Computed values

Compound; Symmetry; Case; Functional; Remark; Result
polar o-ZrO2 with 6.25% of the cations replaced by Sn; -; (111) film, εxx = εyy = -2%, single SQS cell (Zr30Sn2O64); r2SCAN+rVV10; not checked against measurements; "average clamped static dielectric constant 23.3; εzz^S (static, z along the film normal) 24.4; average high-frequency dielectric constant ε∞ 5.04; static k value along the long a-axis at fixed strain 20.0; κ along b (static, fixed strain) 24.1; static dielectric constant along the polar c axis at fixed strain 25.9"
homogeneous gas-phase protolytic reaction between Pt(NH2)F5 and NH3 producing Pt(NH2)2F4 and HF; -; -; ωB97M-V//ωB97X-D3(BJ); -; "triplet-path quantum tunneling correction factor (Eckart method, highest TS, T = 100 °C) 1; triplet-path quantum tunneling correction factor (Eckart method, highest TS, T = 200 °C) 1; triplet-path quantum tunneling correction factor (Eckart method, highest TS, T = 300 °C) 1; triplet-path quantum tunneling correction factor (Eckart method, highest TS, T = 400 °C) 1"
monoclinic HfO2; P21/c; La on Hf's site next to interstitial Cu, charge -1, spin 1/2, about C1 symmetry, nucleus: Cu with 3 O at 1.94 to 2.23 Å and 4 Hf at 2.59 to 2.77 Å, part of the defect and with the most spin; r2SCAN on HSE06 geometries; "transition-metal guests' couplings missed their lab check; this charge is never the stable one; much of the isotropic part may be the PAW potential's error; the orbital term is left out, and may be large"; copper-63 isotropic hyperfine parameter 1929 MHz
Pb2ZrTiO6 (PZT 50/50); #160; Li_i defect; hybrid DFT (HSE06); this charge state isn't settled; "shortest Li–O separation, defect charge +1 1.97 Å; shortest Li–O separation, defect charge 0 1.98 Å"
InAl7N8; Cm; Sr on In's site, an ordered alloy, with chemical potentials relative to the elements of -2.06 eV for Sr and 0 eV for In; r2SCAN with HSE06 band edges + a polaron self-interaction correction; not checked against measurements; formation energy at the VBM for charge state 0 4.53 eV
N on O's site with added F near the interface of amorphous SiO2 on amorphous InGaZnO4; -; 6.5 Å into the amorphous InGaZnO4 from interface 1; hybrid DFT (HSE06); "one site in one model; includes a wider rearrangement of the stack; its depth differs with its charge; not checked against measurements"; "Eb(F) at constant q = +1 (vs. free F atom, Eb > 0 means bound) 3.93 eV; Eb(F) at constant q = 0 (vs. free F atom, Eb > 0 means bound) 3.26 eV"
gaseous Si(OH)(OMe)2; -; name: hydroxodimethoxosilicon; binary-encounter-Bethe (BEB) theory on G0W0 levels//ωB97X-D3(BJ); not checked against measurements; "electron-impact TICS at 10 eV 0.198 Å²; electron-impact TICS at 12 eV 0.491 Å²; electron-impact TICS at 15 eV 1.69 Å²; electron-impact TICS at 20 eV 4.55 Å²; electron-impact TICS at 30 eV 9.09 Å²; electron-impact TICS at 50 eV 13.2 Å²"
zinc-blende SiGe; F-43m; Au on Si's site, an ordered alloy, charge 0, spin 1/2, about Cs symmetry, nucleus: Si with 4 Ge at 2.35 to 2.40 Å, 4.78 Å from the atom with the most spin; PBEsol on HSE06 geometries; "not the lowest state that a search found; the ground state is unsure; sensitive to the k-mesh"; Voronoi spin population of the atom -0.001 electrons